Simulation summary

compound & space group & case & theory & remark & result \\
\hline
YBi5Sc2O12 & #1 & - & DFT (r2SCAN) & - & mean interatomic distance between bismuth and its 6 nearest neighbouring atoms 2.424 Å \\
V6Cr5Al & #71 & - & DFT (r2SCAN) & - & a-axis length 4.106 Å; lattice parameter b 5.853 Å; cell parameter along the c axis 12.44 Å \\
B2 RuSi & - & - & optB88-vdW & - & density of states N(E) averaged over approximately E_F ± 0.4 eV 0.158 states/eV per atom \\
BaPdAgZn & R3m & - & DFT (r2SCAN) & - & density of states N(E) averaged over approximately E_F ± 0.4 eV 0.378 states/eV per atom \\
gamma′-TaCo3 (311) surface & - & 5.4 Å slab & hybrid DFT (HSE06) & - & calculated energy band gap 0.00 eV \\
Au4In10Bi & P-1 & neutral Bi-on-Au antisite (site 2 of 2), 30-atom cell & hybrid DFT (HSE06) & - & density of states N(E) averaged over approximately E_F ± 0.4 eV 0.329 states/eV per atom \\
AgOF & #12 & - & DFT-PBEsol & - & atomic volume 14.3 Å³/atom \\
ZrPd4Zn5 (110) surface & #123 & 6.5 Å slab & DFT-PBEsol & - & workfunction 4.56 eV \\
In5Ga3P3As5 & #25 & neutral In monovacancy (V_In) (next to 2 As and 2 P), 32 atoms per supercell, pure elements as reference & DFT-PBEsol & - & E_form 3.29 eV \\
Li3IrO4 & P-1 & neutral O vacancy (next to 2 Ir and 4 Li), 32-atom cell & hybrid DFT (HSE06) & doubtful & calculated largest spacing between adjacent energy levels near the Fermi level 1.294 eV \\
LaAl3Ge2 & #194 & - & optPBE-vdW & doubtful & density of states N(E) averaged over approximately E_F ± 0.4 eV 0.451 states/eV per atom \\
La5Ru2Sn & #69 & - & DFT (LDA) & - & density of states N(E) averaged over approximately E_F ± 0.4 eV 0.896 states/eV per atom \\
HfSb & #198 & - & DFT (r2SCAN) & - & atomic volume 22.1 Å³/atom \\
MnIr2Co (100) surface & #119 & 7.3 Å slab & DFT (LDA) & - & magnetization M 0.72 μB/atom \\
Nb5Cu4Si4 & I4/m & Pd substituting for Cu, 1 in 12 & SOGGA11 & - & density of states N(E) averaged over approximately E_F ± 0.4 eV 0.376 states/eV per atom \\
Cr3As & #223 & neutral As monovacancy (V_As), calculated in a cell of 32 atoms & DFT (r2SCAN) & - & density of states N(E) averaged over approximately E_F ± 0.4 eV 0.813 states/eV per atom \\
Ruddlesden–Popper Sr3Ti2O7 & - & Pb incorporated on the Sr sublattice (Pb_Sr) (12-fold site), substitution level 1/12 & DFT (r2SCAN) & - & a-axis length 3.906 Å; cell parameter along the c axis 20.36 Å; avg. dopant–NN distance (12 neighbors) 2.785 Å; relative change in volume per atom 0.269 % \\
LaBi3 & - & slab cut parallel to the (100) plane, ~9 Å thick ({110} of the parent tetragonal lattice) & DFT-PBEsol & - & density of states N(E) averaged over approximately E_F ± 0.2 eV 0.666 states/eV per atom \\
Li2NbF6 (10-10) surface & #162 & 17.1 Å slab & DFT (r2SCAN) & - & calculated energy band gap 0.00 eV \\
galena (PbS) & #225 & Mo incorporated on the Pb sublattice (Mo_Pb), substitution level 1/16 & PBEsol+DMFT & - & largest local d moment surviving at long times in the paramagnet 2.932 μ_B; maximum instantaneous local moment of a d shell 3.145 μ_B \\
HfGe2 & #15 & - & r2SCAN+SOC & - & density of states N(E) averaged over approximately E_F ± 0.4 eV 0.268 states/eV per atom \\
Bi2Fe4O9 & Pbam & S substituting for O (site 3 of 4), 1 in 18 & DFT (r2SCAN) & not the ground state & substitutional energy 2.45 eV \\
MnRu5Ga4 (101) surface & #123 & 11.7 Å slab & DFT (r2SCAN) & doubtful & avg. NN distance r_NN 2.535 Å; slab thickness d between the centres of the outermost atoms 10.83 Å; shortest interatomic contact 2.484 Å \\
SnSiS3 & #161 & - & hybrid DFT (HSE06) & doubtful: it includes the strain energy of another functional's geometry & formation energy referenced to the R-3 phases of Si2S3 and Sn2S3 -125.8 meV/atom \\